DFT results

When Sn single atom + V_S(top) + V_S(bottom), nearest pair, in free-standing 1T-ZrS2 monolayer is calculated with r²SCAN+rVV10 (remark: this method missed its lab check; may not be converged; the empty opening is metastable), the ΔETS for atom permeation, referenced to the gas-phase atom is -2.32 eV, the E_f of the penetration transition state (μ_Sn = bulk Sn) is 1.07 eV and the transition-state energy for passing through the sheet, relative to an adatom on the pristine sheet is 0.13 eV.